Simulation summary

crystal & symmetry & case & functional & remark & result \\
\hline
an extra In atom in amorphous SiO2 & - & Fermi level at mid-gap & HSE06 on r2SCAN geometries & not checked against measurements; a learned potential made the glass & most stable charge state 1 e \\
the aqueous cleavage of the In-P bond of InCl2(H2O)-PH2 (a cluster model of InP) by H3PO4 & - & 3 further explicit waters, etchant at 1 mol/L, a path on which the metal first binds the new group & ωB97M-V/SMD//B3LYP-D4 & this method missed its lab check; the metal has fewer neighbors than in many solids, so may react far more easily than its film; the metal may hold too few waters; ωB97M-V's barriers on metals are below measured ones & gas-phase electronic part of the Gibbs energy barrier at 25 °C 109.3 kJ/mol; continuum solvation part of the Gibbs energy barrier at 25 °C -42.8 kJ/mol; zero-point part of the Gibbs energy barrier at 25 °C -8.1 kJ/mol; thermal enthalpy part of the Gibbs energy barrier at 25 °C -2.2 kJ/mol; entropic (-TΔS) part of the Gibbs energy barrier at 25 °C 3.7 kJ/mol \\
a-InGaZnO (In:Ga:Zn = 1:3:2) & - & Ga atom (with a share of the trapped electrons; neighbours O at 1.88, 1.90 and 2.03 Å; nearest metal Zn at 2.47 Å; 1.57 Å from the defect) at an O vacancy holding one H (charge -1; as H on metal; the missing O was bonded to 1 Ga and 3 Zn; nearest metals Ga at 1.6 Å, Zn at 1.6 Å, Ga at 2.0 Å, Ga at 3.2 Å and Ga at 3.3 Å) & DFT-r2SCAN & such values missed their lab check; a learned potential made the glass; it may ionize in a larger cell; metals trap two of the electrons, and in HSE06 such forms are almost never as stable as charge +1; the sign means little, as η is near 1 & quadrupole coupling C_Q of ⁷¹Ga -21.5 MHz; field-gradient asymmetry η 0.91 \\
amorphous Si3N4 with 4.3×10¹⁴ cm⁻² NH2 and 4.3×10¹⁴ cm⁻² NH & - & reaction N-H* + AsH3 → N-AsH2* + H2, 1.16 nm² surface unit cell, gas-phase pressure of 10 Pa & transition-state theory on rev-vdW-DF2//r2SCAN+rVV10 & this method missed its lab check on sticking probabilities; its edge-sharing tetrahedra may be unusually reactive; one patch of a glass that a learned potential made; the saddle covers only part of the step; the slab has a lower form & log10 of the rate constant of the reaction from the adsorbed state in s⁻¹ (250 °C) -9.1 \\
Lu2Au2In & #127 & r2SCAN-relaxed structure & DFT-HSE06 & - & product ρλ of resistivity and mean free path (constant mean free path, along a) 28.3 ×10⁻¹⁶ Ω m²; product ρλ of resistivity and mean free path (constant mean free path, along c) 8.84 ×10⁻¹⁶ Ω m²; product ρλ of resistivity and mean free path (constant mean free path, from the conductivity's mean over directions) 16.3 ×10⁻¹⁶ Ω m² \\
aqueous-phase Si–H scission by HF2⁻ in the Si(SiH3)2(OH)-H cluster model of Si & - & associative pathway, 3 additional explicit waters, etchant concentration 1 mol/L & r2SCAN-D4/SMD//B3LYP-D4 & this method missed its lab check; the change with temperature is unreliable & log10 of the Eyring rate per bond in s⁻¹ (80 °C, 1 mol/L of etchant) 4.3 \\
bare Ru(0001) surface & - & ordered monolayer of the phosphonic acid C10H6F17O3P (R-PO(OH)2 → RPO3* + H2, R = 1H,1H,2H,2H-perfluorodecyl), grafting density 3.17 molecules/nm², 2 per simulation cell & optB88-vdW on rev-vdW-DF2 geometries & not checked against measurements & reaction energy per molecule (from the uncoated surface and the gas, negative if favourable) -3.10 eV \\
IrPdB & #43 & r2SCAN-relaxed structure, c < a < b & LAK & - & product ρλ of resistivity and mean free path (constant mean free path, along a) 14.5 ×10⁻¹⁶ Ω m²; product ρλ of resistivity and mean free path (constant mean free path, along b) 26.0 ×10⁻¹⁶ Ω m²; product ρλ of resistivity and mean free path (constant mean free path, along c) 14.6 ×10⁻¹⁶ Ω m²; product ρλ of resistivity and mean free path (constant mean free path, from the conductivity's mean over directions) 17.1 ×10⁻¹⁶ Ω m² \\